Formula & Space group & Case & Method & Remark & Result \\
\hline
MgCuO2 & I41/amd & - & LDA & - & unit-cell edge length a 3.999 angstrom; c 9.061 angstrom; D$_{calc}$ 5.493 g/cm^3; average nearest-neighbor distance 2.003 angstrom; minimum interatomic distance 2.003 angstrom \\
HfTiZr$_2$Si$_4$O$_{16}$ & C2, monoclinic & - & HSEsol & - & computed energy gap 3.98 eV \\
β-Co & - & (001) surface plane, d$_{slab}$ = 3.5 Å & PBEsol & - & net magnetization 1.78 μB per atom \\
HfZr$_2$N$_3$ & P$\bar{3}$m1, trigonal & - & PET-MAD-S 1.6 (machine-learned potential) & - & Hill shear modulus 131.9 GPa; E$_{Hill}$ 327.2 GPa; C$_{11}$ 376.6 GPa; C$_{12}$ 109.5 GPa; C$_{13}$ 145.5 GPa; C$_{33}$ 339.1 GPa \\
InGaAlAs3 & Imm2 & (100) surface, 8.3 Å film & TPSS & - & computed energy gap 1.09 eV \\
Ge$_3$Si$_{11}$C$_2$ & Cm, monoclinic & - & MACE-MPA-0 (machine-learned potential) & - & Hill shear modulus 38.69 GPa; E$_{Hill}$ 98.60 GPa \\
SrBiS$_2$F & P4/nmm, tetragonal & freestanding sheet, layer number N = 1 & HSE06@PBE & - & ionisation energy 5.41 eV \\
cubic SrZrO$_3$ & Pm$\bar{3}$m, cubic & N at the O position (NO), N doping level: 16.7% & r²SCAN & - & M$_{tot}$ per cell 1 Bohr magnetons; maximum atom-resolved spin moment 0.545 Bohr magnetons \\
Ti$_2$CTe$_2$ & I4/mmm, tetragonal & freestanding sheet, 2 layers thick & rVV10 & - & mean density of states in a window of roughly ±0.2 eV centred on E$_F$ 0.970 states/eV per atom \\
TiPtSeS$_2$Te & - & freestanding sheet & PBE & doubtful & mean density of states in a window of roughly ±0.4 eV centred on E$_F$ 0.236 states/eV per atom \\
Fe2P-type Pt$_2$Ge & - & (10$\bar{1}$0) surface plane, d$_{slab}$ = 17.6 Å & PBEsol & - & work function 5.13 eV \\
Sb2Se2Te & R-3m & sheet, 1 layer & r²SCAN+D4 & - & computed direct band gap 1.197 eV \\